Computed values

| crystal | system | functional | remark | result |
|---|---|---|---|---|
| amorphous Al$_2$O$_3$/amorphous InGaZnO$_4$ heterostructure | Al atom (bonded to 5 O at 1.74 to 1.98 Å; 2.2 Å from the defect's centre; 2.9 Å into the amorphous Al2O3 from the interface) at an O vacancy (charge +2; 5.1 Å into the amorphous Al2O3 from the interface) in a stack | PBEsol ΔSCF on HSE06 geometries | atoms' shifts narrowly missed their lab check; one small model of the interface; includes a wider rearrangement of the stack; the frozen core made Al's shifts 12% off in test molecules | Al 2p BE shift vs. the same atom without the defect 0.90 eV; ΔE$_B$^initial(Al 2p) vs. the same atom without the defect 0.93 eV; final-state relaxation contribution to the Al 2p BE shift vs. the same atom with no defect -0.03 eV |
| Al2O3 on cation-terminated In0.5Ga0.5As(001) | Al atom (bonded to 4 O at 1.78 to 2.12 Å; 1.7 Å from the defect's centre; 2.0 Å into the amorphous Al2O3 from the interface) at an O vacancy (charge 0; 3.3 Å into the amorphous Al2O3 from the interface) in a stack | PBEsol ΔSCF on HSE06 geometries | atoms' shifts narrowly missed their lab check; one small model of the interface; the alloy is an ordered stand-in; the frozen core made Al's shifts 12% off in test molecules | E$_B$ − ⟨E$_B$⟩ for Al 2p (average taken inside the amorphous Al$_2$O$_3$ without the defect) 0.05 eV; aluminum 2p chemical shift excluding final-state screening, referred to the average photoemission line inside the amorphous Al$_2$O$_3$ film without the defect 0.76 eV; final-state contribution to the Al 2p core-level shift relative to the mean line inside defect-free amorphous Al$_2$O$_3$ -0.71 eV |